Calculated properties

At the r²SCAN+rVV10 level, CoHf<sub>2</sub>Se<sub>6</sub> in No. 162 shows a density of 7.08 g/cm³, an energy above competing phases of 133 meV/atom, a cohesive energy of 4.86 eV/atom and a states at Fermi level of 0.45 per eV per atom.
At the r²SCAN+U level, CoGaNbO₆ in P2₁2₁2₁ shows a volume of 11.6 Å³/atom.
According to PBEsol+DMFT at 600 K, MnVO<sub>3</sub>-I (double counting: following, bands: pbesol, kelvin: 600) has a magnetic ions' share of the states at the poorer edge of the gap by DMFT, taken as 0 if there is no gap or a wide band sets it of 83 %.
At the r²SCAN+U level, Fe11Ti4O20 in C2/c shows a volume of 11.1 Å³/atom.
According to r2SCAN, SrCuIn<sub>5</sub> in No. 119 has a formation energy of -0.28 eV/atom.
According to r2SCAN, Ni2Cu3 in P-3m1 has a formation energy of 0.03 eV/atom.
According to r²SCAN+rVV10, ZnZrTe<sub>3</sub> in No. 62 has a net magnetic moment of 0.00 μB/atom.
According to r2SCAN, the (100) surface plane of FeAsTe in No. 14 has a surface energy of 0.29 J/m2.
At the r²SCAN+rVV10 level, BaSnSb<sub>2</sub>S<sub>6</sub> in No. 14 shows a computed least direct gap of 1.26 eV.
According to r2SCAN, NaPdZn in No. 38 has a volume of 21.4 Å³/atom.
According to a photovoltaic cell's simulation (drift-diffusion, with HSE06's gap and AMSET on r²SCAN's bands), copper magnesium tin sulfide (Cu<sub>2</sub>MgSnS<sub>4</sub>) in No. 31 has a cell efficiency in sunlight of 17.6 %, a fill factor in sunlight of 80 %, a short-circuit current per watt in sunlight of 243 mA/W and an open-circuit voltage in sunlight of 0.90 V.
According to r2SCAN, Na<sub>3</sub>Li<sub>2</sub>Fe<sub>3</sub>Zr<sub>2</sub>Ti<sub>2</sub>O<sub>15</sub> in No. 143 has a formation energy of -2.56 eV/atom.
At the r2SCAN level, NaCl-type strontium monotelluride shows a shear modulus of 22 GPa and a Young's modulus of 56 GPa.
At the r2SCAN level, Y2AgCuO4 in P-4m2 shows a volume of 13.2 Å³/atom.
According to HSE06, NaBaPoBr in No. 129 has a computed band gap of 2.53 eV.
According to r2SCAN, SrV<sub>3</sub>NSe<sub>4</sub> in No. 2 has a density of 4.74 g/cm³, an energy above competing phases of 83 meV/atom and a cohesive energy of 4.72 eV/atom.
According to r²SCAN+U, MnScTiO5 in P21/c has a formation energy of -3.09 eV/atom.
According to r²SCAN+U, SrCoO<sub>2</sub>F in No. 11 has a computed least direct gap of 2.92 eV.
At the r²SCAN+DMFT on the frontier bands at 600 K with U = 2.7 eV and J = 0.26 eV, paramagnetic level, Ca2MoO4 in Pbca (u: 2.7, j: 0.26, bands: r2scan, kelvin: 600) shows a paramagnet's lasting local moment along one axis by DMFT on the frontier bands of 1.9 μB.
According to diffusion Monte Carlo on cohesion (with LDA's fixed nodes, against r²SCAN), icosahedral boron arsenide (B<sub>6</sub>As) has a correction by diffusion Monte Carlo to the cohesive energy of -0.13 eV per atom.
At the r2SCAN level, AuSn5Ge in P3m1 shows a computed band gap of 0.00 eV.
According to r²SCAN+rVV10, NaLiS in P63/mmc has a formation energy of -1.36 eV/atom.
At the r2SCAN level, CrTiN<sub>2</sub> in No. 166 shows a net magnetic moment of 0.51 μB/atom.
According to r2SCAN, MnFe<sub>2</sub>NiGe<sub>2</sub> in No. 164 has a formation energy of -0.07 eV/atom.